First-principles data

compound & symmetry & case & functional & total magnetic moment per atom [Bohr magnetons per atom] \\
\hline
CoNi2Ga & P4/mmm & -3% uniaxial strain along [001], other dimensions held & rVV10 & 0.48 \\